crystal	case	method	remark	result
one H2S molecule on monolayer h-BN (free-standing) with a bicyclic 10-atom pore, one H on each of its 8 edge atoms	relaxed defect has inequivalent sides, one taken as the top	HSE06-D3(BJ) on r²SCAN+rVV10 geometries	r2SCAN+rVV10 missed its lab check on the few such cases measured	E_ads in the upper-side physisorption well (negative = bound) -0.237 eV
atomic B on the stepped Rh(211) surface	1.4 boron atoms per square nanometre, energetically most favourable site	RPBE on rescaled rev-vdW-DF2 geometries	the same calculation in rev-vdW-DF2 missed its lab check on pure metals	adsorption energy of B relative to gas-phase BH3 − 3/2 H2 (negative = exothermic) -1.89 eV